Formula	Space group	Method	Result
C₁₄H₁₀O₄N₂	#2	r2SCAN+rVV10	nearest neighbours (H–O) 1.02 Å; nearest neighbours (C–H) 1.08 Å; nearest neighbours (C–O) 1.24 Å; nearest neighbours (N–N) 1.26 Å; nearest neighbours (C–C) 1.38 Å
Y₈GeSe₃S₄	#166	r2SCAN	elastic constant (C11) 151 GPa; elastic constant (C12) 44.9 GPa; elastic constant (C13) 63.0 GPa; elastic constant (C33) 137 GPa; elastic constant (C44) 72.4 GPa; elastic constant (C14) -26.5 GPa
WF5	C2/c	r2SCAN+U+rVV10	elastic constant (C11) 29.6 GPa; elastic constant (C12) 13.8 GPa; elastic constant (C13) 22.3 GPa; elastic constant (C22) 36.1 GPa; elastic constant (C23) 7.2 GPa; elastic constant (C33) 90.8 GPa
CaIr₃Sn₇	#167	r2SCAN	mean interband ε2 from 800 to 2500 nm 22
Li₂DyErS₄	#10	r2SCAN	mean Bader basin volume (Li) 3.9 Å³; mean Bader basin volume (Dy) 15.2 Å³; mean Bader basin volume (Er) 14.5 Å³; mean Bader basin volume (S) 30.9 Å³
Sc₂MnGa₅	#139	r2SCAN	quadrupole coupling size (Mn) 11.4 MHz; highest NQR line (Mn) 3.40 MHz
ordered YGe₀.₅Si₀.₅	#38	r2SCAN	reflectance (450 nm) 46 %; reflectance (550 nm) 40 %; reflectance (633 nm) 41 %; reflectance (650 nm) 41 %
Sc3CuN	Imma	r2SCAN	resistivity times mean free path along worst axis 27.1 ×10⁻¹⁶ Ω m²
YNi₄Pt₈	#139	r2SCAN	site moments (Y) -0.03 μB; site moments (Ni) 0.96 μB
AgGa₂	#164	r2SCAN	electrons per atom (filled shells, Ag 4d) 9.7; band centre from the Fermi level (filled shells, Ag 4d) -5.41 eV; electrons per atom (filled shells, Ga 4s) 1.2; band centre from the Fermi level (filled shells, Ga 4s) -5.82 eV; electrons per atom (filled shells, Ga 4p) 2.0; band centre from the Fermi level (filled shells, Ga 4p) -4.13 eV
monoclinic ScOF	P21/c	HSE06	calculated least direct gap 6.54 eV; calculated band gap with spin-orbit coupling 6.40 eV
CaErO(BO3)	Pnma	r2SCAN shifted to the HSE06 gap	refractive index at long wavelengths 1.74; electronic permittivity 3.04; refractive index at 589 nm 1.76; birefringence at long wavelengths 0.031; birefringence at 589 nm 0.033; Abbe number 60